Computed values

| formula | symmetry | case | measured | theory | remark | result |
|---|---|---|---|---|---|---|
| VMoN2 | P-3m1 | neutral H interstitial, 36-atom cell, from the pure elements | - | PBEsol | - | energy of formation 1.89 eV |
| ScSn3 intermetallic | P63/mmc, #194 | (0001) facet, 11.3 Å thick film | - | r2SCAN | - | density of electronic states g(E) within roughly 0.2 eV on either side of the Fermi level 0.679 states/eV per atom |
| WTaSe4 (tungsten tantalum selenide) | P-6m2, #187 | - | - | PBEsol | - | density of electronic states g(E) within roughly 0.4 eV on either side of the Fermi level 0.368 states/eV per atom |
| NbTiCN(11-20) | R3m, #160 | 7.7 Å thick film | - | PET-MAD-S 1.6 (machine-learned potential) | - | surface formation energy 3.18 J m⁻² |
| Si4C3Ge | Amm2, #38 | neutral vacant Si site (next to 3 C), 32-atom host supercell, chemical potentials taken from the elemental phases | - | PBE | - | energy of formation -0.54 eV |
| cubic Na2S(111) | - | 3.8 Å thick film | - | HSE03 | - | EA 1.55 eV |
| monoclinic NaOH(010) | - | 5.1 Å thick film | - | PBEsol | - | EA 1.70 eV |
| WMo2ReSe8 (tungsten molybdenum rhenium selenide) | Imm2, #44 | substitutional P on the Se site (site 3 of 4), 6.25% P-doped | - | r²SCAN+SOC | - | density of electronic states g(E) within roughly 0.4 eV on either side of the Fermi level 0.215 states/eV per atom |
| 2H-GaCuO2 | P63/mmc | neutral H interstitial, 32-atom cell | - | PBE+D4 | - | computed E_LUMO − E_HOMO 0.000 eV |
| Nb2ZrCN2 | I4/mmm, #139 | - | - | PBEsol | - | density of electronic states g(E) within roughly 0.4 eV on either side of the Fermi level 0.392 states/eV per atom |
| PtPdGe2 (platinum palladium germanide) | Pmc21, #26 | (010) facet, 18.5 Å thick film | - | PBEsol | - | work function 4.79 eV |
| Sn5SiGe6 | P3m1, #156 | - | - | GFN1-xTB (tight binding) | - | Hill shear modulus 19.69 GPa; Hill-averaged Young's modulus 53.35 GPa; stiffness matrix element C11 82.97 GPa; stiffness matrix element C12 48.91 GPa; stiffness matrix element C13 41.19 GPa; stiffness matrix element C33 128.6 GPa |
| PtPdSi2 (platinum palladium silicide) | Pmc21, #26 | (010) facet, 12.2 Å thick film | - | PET-OMat-S (machine-learned potential) | - | surface formation energy 1.76 J m⁻² |
| LaFeSi (lanthanum iron silicide) | P4/nmm, #129 | (100) facet, 6.1 Å thick film | - | PBE | doubtful: it includes the strain energy of another functional's geometry | surface formation energy 1.43 J m⁻² |
| double perovskite WMgSr2O6(100) | I4/m, #87 | 8.3 Å thick film | bulk WMgSr2O6 (I4/m): optical gap = 3.6 eV (onset of absorption, approximate) | LDA | - | computed band gap Eg 1.67 eV |
| tetragonal SnO | - | - | band gap = 0.7 eV (indirect, optical absorption) | r2SCAN | doubtful: so small a gap may close between the k-points | computed band gap Eg 0.02 eV |